DFT results

HSE06 gives the (100) surface of Pt2CuZn [I4/mmm] (4.0 Å film) a density of states within about 0.2 eV of the Fermi level of 0.328 states/eV per atom. SevenNet-l3i5 (machine-learned potential) predicts that rhombohedral Cd3Zn4Te7 [R3m] has an elastic constant C44 of 13.46 GPa and a Poisson's ratio (Hill average) of 0.323. PBEsol predicts that a neutral titanium-on-gold antisite (12-fold site) in tetragonal Ti4MnAu3 [P4/mmm] (32-atom cell) has a density of states within about 0.4 eV of the Fermi level of 1.037 states/eV per atom and a spin polarisation near the Fermi level of -0.34 %. HSE06 predicts that platinum incorporated on the gold sublattice in tetragonal Pd5Au2Cu [I4/mmm] (25% Pt) (remark: doubtful: the k-mesh, or the interpolation on it, may be too coarse) has a density of states within about 0.4 eV of the Fermi level of 0.692 states/eV per atom. HSE06 predicts that the (100) surface plane of monoclinic PtPd6Au2 [C2/m] (12.5 Å film) (remark: doubtful: it includes the strain energy of another functional's geometry) has a surface energy of 1.4 J/m². r2SCAN predicts that CuCdHgAlS4 [I-4] has an elastic constant C33 of 88.36 GPa, an elastic constant C44 of 34.61 GPa, an energy of mixing from CuHg2AlS4 and CuCd2AlS4 in the I-4 structure of -0.328 meV/atom, a Poisson's ratio (Hill average) of 0.346, a longitudinal speed of sound in a polycrystal of 4.539 km/s and a transverse speed of sound in a polycrystal of 2.203 km/s. MACE-MPA-0 (machine-learned potential) gives the (100) surface plane of tetragonal Mg5Sc3 [I4/mmm] (12.6 Å film) a surface energy of 0.9 J/m². LDA predicts that monoclinic CaPS3 [C2/m] has a calculated band gap of 2.3 eV. r2SCAN predicts that orthorhombic La3RhO7 [Cmcm] has an energy of formation of -2.8 eV per atom. PBEsol gives the (110) surface plane of tetragonal MgYPd2 [P4/mmm] (9.5 Å film) a work function of 3.6 eV. MS-B86bl predicts that cadmium incorporated on the germanium sublattice in cubic Hf4Co7Ge6 [Im-3m] (1 in 12) (remark: doubtful: it includes the strain energy of another functional's geometry) has a substitution energy of 2.0 eV. HSE06 predicts that a (10-10) film of TiCr2 (about 8 Å thick) has a work function of 4.0 eV. PBEsol predicts that the (11-20) surface plane of rhombohedral Zn4SSe2Te [R3m] (8.0 Å film) has a calculated smallest direct gap of 1.865 eV. r2SCAN gives the (110) surface plane of tetragonal VSnO4 [I41md] (13.9 Å film) a density of states within about 0.2 eV of the Fermi level of 0.179 states/eV per atom, a spin polarisation near the Fermi level of 99.62 % and a largest spin moment on one atom of 1.069 μB. PBEsol gives the (110) surface plane of orthorhombic MnFeAl2 [Cmcm] (8.1 Å film) a net moment of 0.9 μB per atom. r²SCAN+D3(BJ)-ATM gives rhombohedral Ag2Cu4Al [R3m] (remark: doubtful: it includes the strain energy of another functional's geometry) an energy of formation of 0.1 eV per atom. HSE06 predicts that the (100) surface of LaZnSi [I-4m2] (4.2 Å film) (remark: doubtful: this k-mesh is coarse for a metal) has an electron affinity of 2.7 eV. HSE06 predicts that a neutral oxygen vacancy (site 7 of 8) in monoclinic HfTa2TiO8 [Cm] (36-atom cell) (remark: doubtful: the average over energy may be far from the value at the Fermi level itself, and can even change the other way) has a density of states within about 0.4 eV of the Fermi level of 0.111 states/eV per atom. HSE06 predicts that a neutral germanium-on-yttrium antisite in monoclinic YGe [C2/c] (32-atom cell) has a density of states within about 0.4 eV of the Fermi level of 0.427 states/eV per atom. PET-MAD-S 1.6 (machine-learned potential) gives trigonal SrLaCu2As2 [P-3m1] (remark: without LO-TO splitting) a top optical phonon of 197 cm⁻¹. r2SCAN gives the (10-10) surface plane of hexagonal Zr3Ir2RhGa3 [P-62m] (6.2 Å film) a calculated band gap of 0.0 eV. r²SCAN+SOC predicts that the (110) surface of LaScAl2 [P4/mmm] (12.5 Å film) has a surface energy of 1.1 J/m². r2SCAN predicts that the (10-10) surface plane of hexagonal Laves phase GdOs2 (9.1 Å film) (remark: doubtful) has a work function of 3.2 eV. HSE06 predicts that the (11-20) surface plane of rhombohedral Ra2AsI [R-3m] (9.8 Å film) has a mean distance to the nearest neighbour of 3.318 Å, a distance between the film's outermost nuclei of 7.187 Å and a shortest distance between two atoms of 3.187 Å.